Simulation summary

compound & symmetry & system & method & remark & result & lab value \\
\hline
Ca3Sc2Si3O12 & Ia-3d & (100) surface & r2SCAN & may be polar & surface energy γ 1.8 J/m2 & - \\
YHfRe3Os & P63mc & (21-30) surface & r2SCAN & - & work function Φ 3.8 eV & - \\
monoclinic Cs$_{3}$KLi$_{2}$(PO$_{4}$)$_{2}$ & P2$_{1}$/m & - & r2SCAN & - & ρ 3.80 g/cm3; energy relative to competing phases 20 meV atom⁻¹; cohesive energy E$_{c}$ 4.66 eV per atom & - \\
rhombohedral NaLi$_{2}$In$_{3}$Rh$_{4}$F$_{24}$ & R$\bar{3}$ & - & r2SCAN & - & ρ 4.87 g/cm3; energy relative to competing phases 39 meV atom⁻¹; cohesive energy E$_{c}$ 3.96 eV per atom & - \\
Ag3HgRu4O12 & R3 & - & r2SCAN & the magnetic order is undecided & total magnetic moment per atom 0.0 μ_B/atom & - \\
fcc La & Fm$\bar{3}$m & spin-paired calculation & r2SCAN & - & formation energy per atom 0.0 eV per atom & - \\
cubic CaCu$_{3}$O$_{4}$ & Pm$\bar{3}$n & - & r2SCAN & - & cell volume per atom 11 Å³/atom & - \\
tetragonal BeGa$_{2}$GeAs$_{4}$ & I$\bar{4}$2m & - & r2SCAN & - & ρ 5.09 g/cm3; energy relative to competing phases 10 meV atom⁻¹; cohesive energy E$_{c}$ 3.44 eV per atom & - \\
cubic Pa$_{3}$P$_{4}$(4 1 1) surface & I$\bar{4}$3d & - & r2SCAN & - & surface energy γ 1.5 J/m2 & - \\
theta-Al$_{2}$O$_{3}$(1 0 0) surface & - & - & r2SCAN & - & surface energy γ 0.8 J/m2 & Al2O3 (phase not stated): mean surface energy 0.905 J/m² (face) \\
tetragonal LiAgHgGeSe$_{4}$ & I$\bar{4}$ & - & r2SCAN+rVV10 & - & shear modulus of elasticity 14 GPa; Young's modulus 38 GPa & - \\
triclinic MgBeAl$_{2}$Si$_{2}$N$_{6}$ & P1 & - & r2SCAN0 & - & theoretical E$_{g}$^dir 7.55 eV; ρ 3.26 g/cm3; energy relative to competing phases 47 meV atom⁻¹ & - \\